Calculated properties

yttrium magnesium tantalum nitride (YMgTa2N4) in Pnnm
functional: DFT-r2SCAN
ΔHf: -1.5 eV per atom